DFT-r2SCAN gives TaSeO5 (space group P1, #1) a highest longitudinal-optic (LO) polar mode frequency of 1001 1/cm.

DFT-r2SCAN predicts that ZnMgSeS (space group P3m1, #156) (remark: signs depend on the cell's orientation) has a SHG coefficient d22 of -5.63 pm/V, a SHG coefficient d33 of 3.81 pm/V and a SHG coefficient d31 of -3.14 pm/V.

DFT-r2SCAN gives Sc3PtAl3Ge2 (space group P-62m) a plasma frequency ωp of 3.1 eV, a r.m.s. band velocity at the Fermi level of 0.37 ×10⁶ m/s, a N_↑(EF) + N_↓(EF) of 0.47 per eV per atom, an electron-phonon coupling strength of 0.61, a λtr of 0.57 and a phonon energy at which the cumulative transport electron-phonon coupling reaches half its total of 22 meV.

r²SCAN+SOC gives conduction electrons in α-PbO2-type SnO2 a thermopower at 600 K for a doping level of 1e+18 cm⁻³ of -384 uV/K, a thermopower at 600 K for a doping level of 1e+19 cm⁻³ of -196 uV/K and a thermopower at 600 K for a doping level of 1e+20 cm⁻³ of -62 uV/K.

DFT-r2SCAN gives Li2AgSn (space group F-43m) a TCR at room temperature of 0.37 % per K, a ρ(77 K) of 1.5 micro-ohm cm, an electrical resistivity ρ at room temperature of a 8 nm wire oriented along the most favourable of the three axes of 24 micro-ohm cm, a current-weighted MFP at room temperature of 14 nm, a transport relaxation time τtr (Drude model, 300 K) of 12 fs and an electronic thermal conductivity κe at room temperature estimated using the Wiedemann-Franz law of 81 W m⁻¹ K⁻¹.

DFT-r2SCAN gives NiNbB (space group Cmcm, #63) (remark: without LO-TO splitting) a highest optical phonon frequency at Γ of 789 1/cm.

r²SCAN+SOC gives holes in the valence band of BaSiAs2O8 (space group C2/m, #12) a thermopower at 600 K for a doping level of 1e+18 cm⁻³ of 765 uV/K, a thermopower at 600 K for a doping level of 1e+19 cm⁻³ of 567 uV/K, a thermopower at 600 K for a doping level of 1e+20 cm⁻³ of 368 uV/K and a thermopower at 600 K for a doping level of 1e+21 cm⁻³ of 171 uV/K.

HSE06+SOC gives holes in CaO (space group Pm-3m) a thermopower at 900 K for a doping level of 1e+18 cm⁻³ of 764 uV/K, a thermopower at 900 K for a doping level of 1e+19 cm⁻³ of 566 uV/K, a thermopower at 900 K for a doping level of 1e+20 cm⁻³ of 369 uV/K and a thermopower at 900 K for a doping level of 1e+21 cm⁻³ of 192 uV/K.

DFT-r2SCAN predicts that Ba5Bi2O10 (space group Cc) has a refractive index for light polarized at θ = 83° from z and φ = 180° from x of 1.981, a refractive index for polarisation parallel to the b-axis of 2.001 and a refractive index for light polarized at θ = 7° from z and φ = 0° from x of 2.091.

DFT-r2SCAN gives Zr2AgNaF11 (space group P-1, #2) a ΔE_hull of 26 meV/atom, an E_coh of 5.03 eV atom⁻¹ and a mass density of 3.87 g cm⁻³.

r²SCAN+rVV10 and r²SCAN gives BaS3 (space group P2_12_12, #18) a C11 of 65.2 GPa, a C12 of 19.3 GPa, a C13 of 16.2 GPa, a C22 of 73.9 GPa, a C23 of 17.1 GPa and a C33 of 74.7 GPa.

DFT-HSE06 gives Mn4Be3Ge3O12Se (space group P-43n, #218) an electronic contribution to the dielectric constant of 3.19, an index of refraction of 1.78, a birefringence of 0.000, a sub-bandgap reflectance of 0.079 and an electronic polarizability volume of 31.1 Å³ per formula unit.

r²SCAN+SOC gives holes in the valence band of Ba3AsN (space group C2/m, #12) a thermopower at 600 K for a doping level of 1e+18 cm⁻³ of 484 uV/K, a thermopower at 600 K for a doping level of 1e+19 cm⁻³ of 293 uV/K, a thermopower at 600 K for a doping level of 1e+20 cm⁻³ of 144 uV/K and a thermopower at 600 K for a doping level of 1e+21 cm⁻³ of 99 uV/K.

DFT-r2SCAN gives Mo5V2 (space group C2/m, #12) an electron-phonon coupling strength of 0.27, a partial λ of the lowest three phonon branches relative to λ_tot of 17 %, a superconducting transition temperature of 0.00 K, a superconducting critical temperature Tc (anisotropic calculation) of 0.00 K, an electronic heat capacity coefficient renormalised by electron-phonon coupling of 11 mJ/(K² mol of formula units) and a N_↑(EF) + N_↓(EF) of 0.52 per eV per atom.

DFT-r2SCAN predicts that KPO2NH (space group R-3, #148) (300 K) has an intragrain lattice thermal conductivity along a for a grain size of 100 nm of 0.76 W m⁻¹ K⁻¹, a lattice thermal conductivity along the b axis within a single 100 nm grain of 0.76 W m⁻¹ K⁻¹ and a κL along c in a single 100 nm grain of 0.94 W m⁻¹ K⁻¹.

DFT-r2SCAN predicts that AuMn3N (space group Pm-3m, #221) (remark: without LO-TO splitting) has a highest optical phonon frequency at Γ of 600 1/cm.

r²SCAN+SOC gives D024 HfPd3 (space group P63/mmc) (remark: The undoped crystal's own electrons and holes change the coefficient by 10 μV/K or more up to 10²¹ per cm³ at 300 K, up to 10²¹ at 600 K and up to 10²¹ at 900 K, and the second set's often at heavier doping and lower temperature too. Those values hang on the overlap, and on giving electrons and holes the same relaxation time. HSE06 gives these bands no gap) an intrinsic electrical conductivity divided by the relaxation time at room temperature of 160 ×10¹⁸ per Ω m s, an intrinsic electrical conductivity divided by the relaxation time at 600 K of 160 ×10¹⁸ per Ω m s and an intrinsic electrical conductivity divided by the relaxation time at 900 K of 160 ×10¹⁸ per Ω m s.

DFT-r2SCAN predicts that La4Cu4O4SeS3 (space group P4mm) has an electronic contribution to the dielectric constant of 6.77, an ionic dielectric constant of 13.8, an index of refraction of 2.60, a birefringence of 0.204, a sub-bandgap reflectance of 0.198 and an electronic polarizability volume of 43.3 Å³ per formula unit.

r²SCAN+U predicts that TiO (space group P-62m) has a DOS-weighted average phonon frequency ωav of 384 1/cm, a Debye temperature θD from the average phonon frequency of 737 K, a width of the widest forbidden frequency range between phonon bands of 20 1/cm, a zero-point energy of 71.4 meV/atom and a mass-specific isochoric heat capacity at 298 K of 0.583 J g⁻¹ K⁻¹. Experimentally, TiO (phase not stated) has a Debye temperature of 410 K.

HSE06+SOC predicts that holes in SrYCuTe2Se (space group Cmcm) has a thermopower at 900 K for a doping level of 1e+18 cm⁻³ of 598 uV/K, a thermopower at 900 K for a doping level of 1e+19 cm⁻³ of 406 uV/K, a thermopower at 900 K for a doping level of 1e+20 cm⁻³ of 224 uV/K and a thermopower at 900 K for a doping level of 1e+21 cm⁻³ of 79 uV/K.

r²SCAN+U and HSE06 gives V3MoP6O24 (space group P1, #1) a highest longitudinal piezoelectric constant e of 0.36 C/m2, a maximum longitudinal piezoelectric strain coefficient of 2.7 pC/N, a max. shear d coefficient of 3.5 pC/N, a magnitude of the piezoelectric charge constant under hydrostatic pressure of 1.9 pC/N, a max. longitudinal piezo voltage constant g of 15.3 mV m/N and a max. thickness-mode k² of 0.5 %.

DFT-r2SCAN gives nalipoite (Li2NaPO4) (300 K) a v_median of heat carriers along the axis of largest κ of 3.4 km s⁻¹ and a median τph (heat carriers, highest-κ direction) of 3.9 ps.

DFT-r2SCAN predicts that CuAu-ordered GaInP2 has a temperature derivative of thermal pressure in the a direction at room temperature of 1.2 MPa/K, a b-axis thermal pressure coefficient at room temperature of 1.2 MPa/K and a c-axis thermal pressure coefficient at room temperature of 1.2 MPa/K.

HSE06+SOC gives holes in the valence band of PdCaF6 (space group R-3, #148) (remark: The holes are so heavy that they may hop rather than move in bands, which the calculation assumes) a maximum PF/τ at room temperature of 12 ×10¹⁰ W/(m K² s), a maximum PF/τ at 600 K of 10 ×10¹⁰ W/(m K² s) and a maximum PF/τ at 900 K of 9.8 ×10¹⁰ W/(m K² s).